Calculated properties

When cubic RuBe4Al (No. 216) is calculated with PBEsol, the net magnetic moment μ is 0.00 μB per atom. When tetragonal Ba4SbPO (No. 107) is calculated with r2SCAN+rVV10, the net magnetic moment μ is 0.00 μB per atom. We ran r2SCAN+rVV10 on tetragonal MgSiTe5 (No. 82) and found that its net magnetic moment μ is 0.00 μB per atom. When rhombohedral Cd6InSb4I3 (No. 146) is calculated with r2SCAN+rVV10, the net magnetic moment μ is 0.00 μB per atom. We ran HSE06+D3 on cubic Sn(BF4)2 (No. 225) and found that its net magnetic moment μ is 0.00 μB per atom. We ran r²SCAN on hexagonal ScTiN2 (No. 194) and found that its net magnetic moment μ is 0.00 μB per atom. When trigonal RuCuAl3 (No. 156) is calculated with r²SCAN, the net magnetic moment μ is 0.00 μB per atom. When trigonal TiNb2Te6 (No. 162) is calculated with r2SCAN+rVV10, the net magnetic moment μ is 0.00 μB per atom.